DFT results

When a Nb<sub>Hf</sub>-Mg<sub>Hf</sub> pair in m-HfO<sub>2</sub> (charge -2, spin 1/2, about C1 symmetry, nucleus: Hf with 7 O at 1.99 to 2.28 Å, 3.38 Å from the atom with the most spin) is calculated with r2SCAN on HSE06 geometries (remark: hardly checked against measurements for such a metal; the isotropic part lacks core polarization), the isotropic hyperfine coupling constant of ¹⁷⁷Hf is 28.5 MHz and the ¹⁷⁷Hf dipolar HFC A<sub>dip</sub> (A∥ = A<sub>iso</sub> + 2A_dip) is 0.49 MHz.